First-principles data

We ran PET-MAD-S 1.6 (machine-learned potential) on the V(F)[0] defect in cubic Cs2HgF6 [Fm-3m] (36-atom cell, chemical potentials of the pure elements) and found that its defect formation enthalpy ΔH_f is 0.69 eV. When the Zn(i)[0] defect in rhombohedral Cd2Zn3S2Te3 [R3m] (30-atom cell, chemical potentials of the pure elements) is calculated with PBEsol+D3 (remark: doubtful: it includes the strain energy of another functional's geometry), the defect formation enthalpy ΔH_f is 1.12 eV. We ran PBEsol on the Au(Ca)[0] defect in monoclinic CaPdAu [C2/m] (36-atom cell, chemical potentials of the pure elements) and found that its defect formation enthalpy ΔH_f is 1.21 eV. When the V(O)[0] defect in tetragonal Rb2K2OBr2 [I4/mmm] (35-atom cell, chemical potentials of the pure elements) is calculated with HSE06 (remark: doubtful: it includes the strain energy of another functional's geometry), the defect formation enthalpy ΔH_f is 4.48 eV. When the Sc(Sr)[0] defect (site 2 of 2) in trigonal Sr3ScTa2O9 [P-3m1] (30-atom cell, chemical potentials of the pure elements) is calculated with PET-OMat-S (machine-learned potential), the defect formation enthalpy ΔH_f is 2.30 eV. When a neutral Au vacancy (site 4 of 4) in Au4CuInSn6 [R3] (24-atom cell, from the pure elements) is calculated with PET-OMat-S (machine-learned potential), the defect formation enthalpy ΔH_f is 0.79 eV. We ran r2SCAN+D3(BJ) on the Sb(i)[0] defect in rhombohedral Sb3Se2 [R-3m] (35-atom supercell, Sb-rich conditions) and found that its defect formation enthalpy ΔH_f is 0.74 eV. When the V(C)[0] defect (site 8 of 8) in monoclinic W3Si5C8 [Pm] (64-atom cell, chemical potentials of the pure elements) is calculated with PET-OMAD-S (machine-learned potential), the defect formation enthalpy ΔH_f is 1.04 eV. When the B(Ga)[0] defect in orthorhombic GaBP2 [Pmc2_1] (32-atom cell, chemical potentials of the pure elements) is calculated with MS1 (remark: doubtful: it includes the strain energy of another functional's geometry), the defect formation enthalpy ΔH_f is 0.30 eV. When a neutral Ag vacancy in Ru6IrAg [P4/mmm] (32-atom cell, from the pure elements) is calculated with HSE06 (remark: doubtful: it includes the strain energy of another functional's geometry), the defect formation enthalpy ΔH_f is 1.56 eV. We ran N12 on a neutral Sc vacancy in Sc2Co2Si [C2/m] (35-atom cell, from the pure elements) (remark: doubtful: it includes the strain energy of another functional's geometry) and found that its defect formation enthalpy ΔH_f is 3.82 eV. We ran HSE06 on the V(Ba)[0] defect (16-fold site) in hexagonal Ba4SrGaAl5 [P-6m2] (44-atom cell, chemical potentials of the pure elements) (remark: doubtful: it includes the strain energy of another functional's geometry) and found that its defect formation enthalpy ΔH_f is 1.48 eV. When the V(Ru)[0] defect in tetragonal SrPdRuGe2 [I-4m2] (25-atom cell, chemical potentials of the pure elements) is calculated with r²SCAN, the defect formation enthalpy ΔH_f is 1.06 eV. We ran HSE06 on a neutral O vacancy (3-fold site) in La4Zr3O12 [R-3] (38-atom cell, from the pure elements) (remark: doubtful: it includes the strain energy of another functional's geometry) and found that its defect formation enthalpy ΔH_f is 6.38 eV. We ran vdW-DF-cx on a neutral Ca interstitial in CaBiBS4 [P-1] (28-atom cell, from the pure elements) and found that its defect formation enthalpy ΔH_f is -2.11 eV. When a neutral Ba vacancy (site 1 of 2) in Ba3YSb2O9 [P-3m1] (30-atom cell, from the pure elements) is calculated with r²SCAN (remark: doubtful), the defect formation enthalpy ΔH_f is 5.13 eV.